Computed values

r2SCAN+rVV10 shifted to the HSE06 gap run on KP (P212121) finished: calculated absorption edge offset above Eg = 0.01 eV, threshold energy for direct absorption of 10 per micrometer = 2.38 eV, α_direct at λ = 589 nm = 4.4 per μm, photovoltaic efficiency limit of a 0.5 μm film from direct optical transitions = 26.0 %